Computed values

## YHSe (P-6m2)
DFT (r2SCAN) results
magnetization M: 0.0 μB per atom

## cubic KCa7 (Fm-3m)
DFT (r2SCAN) results
magnetization M: 0.0 μB per atom

## tetragonal TaOsPt4Si (P4/mmm)
DFT (r2SCAN) results
magnetization M: 0.0 μB per atom

## orthorhombic ScTiN (Imma)
DFT (r2SCAN) results
magnetization M: 0.0 μB per atom

## zinc-blende silicon carbide
hybrid DFT (HSE06) results
magnetization M: 0.0 μB per atom

## rhombohedral ordered KI0.5Cl1.5 (R-3m)
DFT (PBE) results
magnetization M: 0.0 μB per atom

## Hg6(PF6)Te4F3 (P1)
DFT (r2SCAN) results
magnetization M: 0.0 μB per atom

## Ca2C2AsN3 (C2)
optB86b-vdW results
magnetization M: 0.0 μB per atom